Calculated properties

Calculations on Ca4Pt (Pm-3m) with PBEsol yield an E_form of -0.40 eV/atom. With optPBE-vdW, we obtain for LiRuCl6 (P-1) (remark: doubtful: it includes the strain energy of another functional's geometry) an E_form of -0.97 eV/atom. Calculations on AgHg2InS4 (I-42m) with PET-MAD-S 1.6 (machine-learned potential) yield an E_form of -0.41 eV/atom. With r2SCAN, we obtain for Mn3Ir (Pm-3m) an E_form of -0.08 eV/atom. Calculations on Ag2MgSiO4 (C2/m) with PBEsol+D3(BJ) yield an E_form of -1.84 eV/atom. With N12, we obtain for monoclinic TaTi2Mo3Al2 (C2) an E_form of -0.26 eV/atom. Calculations on orthorhombic HfSnO4 (Cmmm) with TM yield an E_form of -2.73 eV/atom. Calculations on rhombohedral InGa3Al4N8 (R3m) with r2SCAN yield an E_form of -1.01 eV/atom. With PBEsol, we obtain for monoclinic K2Na2PbO4 (C2/m) an E_form of -1.27 eV/atom. With MS-B86bl, we obtain for tetragonal MgCd2ZnTe4 (I-4) an E_form of -0.56 eV/atom. With MACE-MPA-0 (machine-learned potential), we obtain for triclinic Be4ZnCd3Se8 (P1) an E_form of -0.70 eV/atom. Calculations on cubic HfPdCuIn (F-43m) with r2SCAN+D3(BJ)-ATM+SOC yield an E_form of -0.49 eV/atom.